Sr₂MnSbO₆ (I4/m) / HSE06 / high-frequency dielectric constant 4.28 / real part of the refractive index 2.07 / double refraction 0.075 / reflectance R (hν < Eg) 0.121 / electronic polarisability 15.6 Å³ per formula unit
NdNi₂Al₃ (P6/mmm) / r²SCAN / average phonon frequency of the Nd atoms 114 cm^-1 / average phonon frequency of the Ni atoms 143 cm^-1 / average phonon frequency of the Al atoms 274 cm^-1
NdCuOTe (P4/nmm) / r²SCAN (remark: 4f levels left out) / convex hull distance ΔE_hull 23 meV per atom / theoretical density 7.35 g/cm³ / energy of formation including the spin-orbit interaction -1.977 eV/atom
Zn₄In₂O₇ (P6₃/mmc) / r²SCAN / highest polar longitudinal optical phonon frequency 759 cm^-1